1. reaction of the silicon oxynitride model cluster Si(OSiH3)3-NHSiH3 with H3PO4 in water to break the Si–N bond, 3 added explicit waters, c(etchant) = 1 mol/L, along the associative path: ωB97M-V/C-PCM//B3LYP-D4 (remark: this method missed its lab check; the change with temperature is unreliable; ωB97M-V's Si-N barriers are far below those from measured etch rates) log10(k_Eyring/s⁻¹) per bond at 80 °C with 1 mol/L etchant 2.0, log10(k_Eyring/s⁻¹) per bond at 160 °C with 1 mol/L etchant 1.9
2. the aqueous oxidation of the In-P bond of InCl2(H2O)-PH2 (a cluster model of InP) by Br2, 3 further explicit waters, etchant at 1 mol/L, multistep oxidation: r²SCAN-D4/SMD//B3LYP-D4 (remark: this method missed its lab check; the change with temperature is unreliable; rough, as its top isn't a saddle; the metal has fewer neighbors than in many solids, so may react far more easily than its film; the metal may hold too few waters; ωB97M-V's barriers on metals are below measured ones) log10(k_Eyring/s⁻¹) per bond at 80 °C with 1 mol/L etchant 7.0
3. HF-aided aqueous reaction of water with the SiO2 model cluster Si(OH)2F-OSiH3 that breaks the Si–O bond, 3 added explicit waters, c(etchant) = 1 mol/L, along the associative path: LC-ωPBE-D3(BJ)/SMD//B3LYP-D4 (remark: this method missed its lab check; the change with temperature is unreliable) log10(k_Eyring/s⁻¹) per bond at 80 °C with 1 mol/L etchant 1.3
4. aqueous oxidation of the Si-Si bond of Si(SiH3)(NH2)(OH)-SiH3 (a cluster model of silicon with nitrogen) by HO2⁻, 3 more waters included explicitly, 1 mol dm⁻³ etchant, oxidation proceeds stepwise: LC-ωPBE-D3(BJ)/SMD//B3LYP-D4 (remark: this method missed its lab check; the change with temperature is unreliable) log10(k_Eyring/s⁻¹) per bond at 80 °C with 1 mol/L etchant 5.3
5. the aqueous cleavage of the Y-O bond of YCl2(H2O)-OY(OH)2(H2O) (a cluster model of Y2O3) by HF, 3 further explicit waters, etchant at 1 mol/L, a path on which the metal first binds the new group: ωB97M-V/C-PCM//B3LYP-D4 (remark: this method missed its lab check; the change with temperature is unreliable; the metal has fewer neighbors than in many solids, so may react far more easily than its film; the metal may hold too few waters; ωB97M-V's barriers on metals are below measured ones; forms with a further bridge, which can be much lower, were left out) log10(k_Eyring/s⁻¹) per bond at 80 °C with 1 mol/L etchant 0.9
6. wet-etch step in which H3PO4 in water breaks the Si-O bond of the SiO2 cluster model Si(OSiH3)2(OH)-OH, 3 added explicit waters, c(etchant) = 1 mol/L, along the associative path: r²SCAN-D4/SMD//B3LYP-D4 (remark: this method missed its lab check; the change with temperature is unreliable) log10(k_Eyring/s⁻¹) per bond at 80 °C with 1 mol/L etchant 2.1, log10(k_Eyring/s⁻¹) per bond at 160 °C with 1 mol/L etchant 2.1
7. wet-etch step in which HCl(aq) cleaves the Ga-O bond of Ga(OH)2(H2O)-OIn(OH)2(H2O) (a cluster standing in for IGZO, ITO or another oxide of In, Ga, Zn or Sn), 3 more waters included explicitly, 1 mol dm⁻³ etchant with its components already associated, metal first takes up the new ligand: PBE0-D3(BJ)/SMD//B3LYP-D4 (remark: this method missed its lab check; the change with temperature is unreliable; rough, as its top isn't a saddle; the metal has fewer neighbors than in many solids, so may react far more easily than its film; the metal may hold too few waters; ωB97M-V's barriers on metals are below measured ones; forms with a further bridge, which can be much lower, were left out) log10 of the per-bond transition state theory rate in s⁻¹ at 80 °C with 1 M preformed etchant complex 8.1
8. the aqueous cleavage of the Si-N bond of Si(NH2)2(OH)-N(SiH3)2 (a cluster model of silicon nitride) by HF with H3O⁺, 3 further explicit waters, etchant at 1 mol/L, its parts already together, associative path: PBE0-D3(BJ)/SMD//B3LYP-D4 (remark: this method missed its lab check; the change with temperature is unreliable; probably overstates the barrier, as another protonated group would leave first; ωB97M-V's Si-N barriers are far below those from measured etch rates) log10 of the per-bond transition state theory rate in s⁻¹ at 80 °C with 1 M preformed etchant complex 6.9
9. the aqueous cleavage of the Si-O bond of Si(OH)2F-OSi(OH)3 (a cluster model of SiO2) by H2O2 (keeping its O-O bond), 3 further explicit waters, etchant at 1 mol/L, associative path: ωB97M-V/C-PCM//B3LYP-D4 (remark: this method missed its lab check; the change with temperature is unreliable) log10(k_Eyring/s⁻¹) per bond at 80 °C with 1 mol/L etchant 0.2
10. breaking of the Sn-O bond in a cluster model of SnO2, Sn(OH)2F-OSn(OH)3, on reaction with OH⁻ in the aqueous phase, hydrolytic pathway, 1 M etchant, 3 added explicit waters: ωB97M-V/C-PCM//B3LYP-D4 (remark: this method missed its lab check; the change with temperature is unreliable; the metal has fewer neighbors than in many solids, so may react far more easily than its film; the metal may hold too few waters; ωB97M-V's barriers on metals are below measured ones; forms with a further bridge, which can be much lower, were left out) log10(k_Eyring/s⁻¹) per bond at 80 °C with 1 mol/L etchant 5.8
11. aqueous-phase hydrolysis of the Si-C linkage by H3O⁺ in the Si(OH)3-CH3 cluster representing a low-κ organosilicate dielectric, 3 additional explicit water molecules, 1 M etchant, dissociative pathway: DLPNO-CCSD(T)/CBS//B3LYP-D4 plus ωB97M-V/SMD solvation (remark: this method missed its lab check; the change with temperature is unreliable; probably too high, as the hydronium must stay beside the bond) log10(k_Eyring/s⁻¹) per bond at 80 °C with 1 mol/L etchant -16.2, log10(k_Eyring/s⁻¹) per bond at 160 °C with 1 mol/L etchant -12.7
12. rupture of the Si–N bond of Si(NH2)2(OH)-NHSiH3 (a molecular model of silicon nitride) by the HF2⁻ anion together with the NH4⁺ cation in water, 3 additional explicit water molecules, 1 M preassociated etchant, associative pathway: ωB97M-V/C-PCM//B3LYP-D4 (remark: this method missed its lab check; the change with temperature is unreliable; probably overstates the barrier, as another protonated group would leave first; ωB97M-V's Si-N barriers are far below those from measured etch rates) log10 of the per-bond transition state theory rate in s⁻¹ at 80 °C with 1 M preformed etchant complex 5.7